DFT results

Q: What does DFT (PBE) give for CrMnTb$_2$C$_4$ (Pmmn, orthorhombic)?
A: The formation energy is -0.19 eV/atom.

Q: What does PBE0@PBE give for NbTaO$_5$ (Pmm2, orthorhombic) (+1.8% shear strain between [010] and [100])?
A: The theoretical smallest direct gap is 5.229 eV.